Calculated properties

We ran HSE06 on the (100) Mg2N4SiSn surface (I-4, No. 82) (11.8 Å thick film) and found that its EA is 5.13 eV.
When an atomically thin sheet of MoSSe (Pnma, No. 62) (3-layer slab) is calculated with r²SCAN+D3(BJ)-ATM, the EA is 4.15 eV.
We ran HSE06@PBE on the (0001) beta-germanium nitride surface (4.7 Å thick film) and found that its EA is 5.60 eV.
We ran PBE+D3 on the (0001) rh-indium oxide surface (4.9 Å thick film) and found that its EA is 4.37 eV. Experiment gives In2O3 (Ia-3) an electron affinity of 4.5 eV.
We ran PBE+D3(BJ) on an atomically thin sheet of MoSe4W (Pmma, No. 51) (1-layer slab) and found that its EA is 3.67 eV.
When the (110) Cl5Cs3K2 surface (P4/mmm, No. 123) (11.5 Å thick film) is calculated with PBE, the EA is 1.15 eV.
We ran LDA on an atomically thin sheet of SSb6Te8 (C2/m, No. 12) (1-layer slab) and found that its EA is 4.33 eV.
When the (11-20) AgCl2Cu surface (P3m1, No. 156) (5.9 Å thick film) is calculated with PBE, the EA is 4.01 eV.
When the (0001) epsilon-indium sulfide surface (11.9 Å thick film) is calculated with r²SCAN, the EA is 5.86 eV.
We ran PBEsol on the (110) cubic boron phosphide surface (14.4 Å thick film) and found that its EA is 5.22 eV.
We ran PBEsol on the (100) LaO8V2Y surface (I-4m2, No. 119) (10.9 Å thick film) and found that its EA is 4.31 eV.
We ran PBEsol on the (110) InN2Sc surface (P4/mmm, No. 123) (9.1 Å thick film) and found that its EA is 3.79 eV.
When the (11-20) Cd2MgSeTe2 surface (P3m1, No. 156) (4.5 Å thick film) is calculated with WC, the EA is 3.27 eV.
When the (100) stannite copper cadmium germanium selenide surface (8.6 Å thick film) is calculated with PBE, the EA is 4.61 eV.
When the (10-10) wurtzite zinc selenide surface (14.0 Å thick film) is calculated with PBEsol, the EA is 4.26 eV. In experiments on ZnSe (F-43m), the electron affinity is 4.09 eV (approximate value).
When the (100) anti-Ruddlesden–Popper As2Ca4O surface (I4/mmm, No. 139) (9.0 Å thick film) is calculated with HSE06, the EA is 2.10 eV.
We ran r²SCAN on a sheet of BAs (Fmm2) (3 layers) and found that its EA is 4.35 eV.
When a (11-20) film of KCaCO3F (about 8 Å thick, with Se for the outermost O) is calculated with r²SCAN+rVV10, the EA is 2.04 eV.
When the (100) CGeSi2 surface (Pmn2_1, No. 31) (6.9 Å thick film) is calculated with PBEsol, the EA is 4.47 eV.
We ran PBEsol on the (10-10) WZ aluminum arsenide surface (10.4 Å thick film) and found that its EA is 3.90 eV. When AlAs (F-43m) is measured, the electron affinity is 3.5 eV (approximate value).
When the (11-20) CdMgSSe surface (P3m1, No. 156) (8.3 Å thick film) is calculated with PBE+D3(BJ), the EA is 3.78 eV.
We ran PBE+D3(BJ) on a sheet of TiSSe (P63mc) (4 layers) (remark: doubtful) and found that its EA is 5.77 eV.
We ran r²SCAN+D4 on a sheet of tetragonal BiOCl (P4/nmm) (3 layers) and found that its EA is 4.75 eV.
We ran LDA on the (11-20) surface of InAlO3 (R3c) (10.3 Å film) and found that its EA is 5.15 eV.